First-principles data

(100)-oriented C54 TiSi₂ surface (space group Fddd), 3.6 Å film by PBEsol => work function 3.98 eV [observed: TiSi2 (Fddd): work function 4 eV (approximate mid-value of reported values)]
LiPd, (11-20) film, about 10 Å thick, with Cd for the outermost Li by r²SCAN => density of states within about 0.2 eV of the Fermi energy 0.335 states/eV per atom
TiIrSi₂, (100) slab, about 8 Å thick (on the ordered crystal's own axes), with Ru for the outermost Ir by PBE => density of states within about 0.2 eV of the Fermi energy 0.594 states/eV per atom
In₃Ga₂AlAsN₅ (space group P3m1) by LDA (remark: doubtful: it includes the strain energy of another functional's geometry) => formation energy per atom -0.37 eV/atom
CdCl₂ (space group R3̄m), 2D sheet, 1 layer by r²SCAN+D4 => effective mass of electrons 0.47 m₀
ordered Ge₂.₅Si₀.₅N₄ (space group F4̄3m), neutral nitrogen-site vacancy (next to 3 Ge and 1 Si), 28-atom cell, from the pure elements by vdW-DF (remark: doubtful: it includes the strain energy of another functional's geometry) => formation energy 3.16 eV
Mg₂ZnO₃ (space group P3̄m1), neutral oxygen-site vacancy (next to 6 Mg), 24-atom cell, from the pure elements by PBE => formation energy 6.52 eV
corundum-type In2O3 (space group R-3c), (0001) surface, 7.3 Å film by PBE (remark: doubtful: it includes the strain energy of another functional's geometry) => γ_surf 1.11 J/m^2
Na2Zn (space group I4/mcm), (101) surface, 11.2 Å film by r²SCAN => density of states within about 0.2 eV of the Fermi energy 0.473 states/eV per atom
HfTiBr5Cl3 (space group P1) by PET-MAD-S 1.6+D3(BJ) (machine-learned potential) => formation energy per atom -1.81 eV/atom
CdSn₅O₆ (space group Pmm2), 2D sheet, 1 layer by LDA (remark: doubtful) => ionisation energy 5.06 eV
MoFeB (space group P6̄2m) by PBEsol => formation energy per atom -0.44 eV/atom